First-principles data

Q: What does r2SCAN meta-GGA give for Se on O's site in alpha-Al2O3 (space group R-3c) (net spin 1 μB at charge +5 and 0 μB at charge +4) (remark: it has rearranged away from the named sites; an unsure charge correction; such energies were too low in their lab check)?
A: The vertical photoluminescence energy for electron capture at charge +5 is 5.52 eV and the vertical photoionization energy for hole emission from charge state +5 is 1.63 eV.

Q: What does r2SCAN meta-GGA give for a Pt-on-Si substitution in 4H-silicon carbide (on the hexagonal site of Si, net spin 1 μB at charge +1 and 2 μB at charge 0) (remark: the spin is unsure; such energies were too low in their lab check)?
A: The vertical photoluminescence energy for electron capture at charge +1 is 1.48 eV, the vertical photoionization energy for electron emission from charge state 0 is 2.00 eV, the vertical transition energy for radiative hole capture, initial charge state 0 is 0.61 eV and the vertical photoionization energy for hole emission from charge state +1 is 1.13 eV.